Compound, Symmetry, System, Theory, Remark, Result
La8PtAu2, -, "(110) film, about 10 Å thick (on the ordered crystal's own axes), with Y for the outermost La", HSE06 hybrid DFT, -, work function φ 2.9 eV
HfTiN2(010) slab, Pmmn, film 8.7 angstroms in thickness, r2SCAN meta-GGA, -, average nearest-neighbor distance 2.116 angstrom; height difference between the highest and lowest nuclei in the film 6.673 angstrom; shortest interatomic distance d_min 2.038 angstrom
UOs3B2, P6/mmm, "neutral osmium-on-uranium antisite, 36-atom supercell", GGA-PBEsol, -, spin polarisation of the electronic states near the Fermi level 13.20 %
MgRh5Zn4, P4/mmm, "gallium-for-zinc substitution (site 2 of 2), 1-in-16 replacement", HISS, "doubtful: the average over energy may be far from the value at the Fermi level itself, and can even change the other way", density of states within about 0.4 eV of the Fermi energy 0.314 states/eV per atom
AuCu2Sn3, P-3m1, -, PET-MAD-S 1.6 (machine-learned potential), -, E_f 0.0 eV per atom
BaSrZrS2Te2, Cmcm, -, N12, -, E_f -1.6 eV per atom
Cu3InTiSe4, P-43m, -, GGA-PBEsol, doubtful, mean clamped-ion dielectric constant 10.69; long-wavelength index of refraction (isotropic average) 3.269
CuZnCr4S8, F222, "neutral S interstitial, 28-atom cell", GGA-PBEsol, -, largest displacement magnitude among host-lattice atoms 1.063 angstrom
Pb2Sn4S3Se3, P3m1, "neutral sulfur vacancy (site 2 of 3), 36-atom supercell, referenced to the pure elements", WC, doubtful: it includes the strain energy of another functional's geometry, E_form 2.2 eV
Ta2MoO6, P42/mnm, "(001) surface, 17.0 Å film", vdW-DF-cx, -, work function φ 3.5 eV
Mg2Al2S2Se3, -, "neutral selenium vacancy (6-fold site) in a sheet, 36-atom supercell", GGA-PBEsol, -, calculated max. energy gap near EF 1.113 eV; calculated HOMO-LUMO gap 0.000 eV
Al4PAsSb2, I-4, "cadmium-for-aluminum substitution, 1-in-16 replacement", r2SCAN meta-GGA, -, lattice constant a 5.876 angstrom; c 11.83 angstrom; mean distance between the dopant and its 4 nearest neighbours 2.694 angstrom; change in cell volume per atom 1.028 %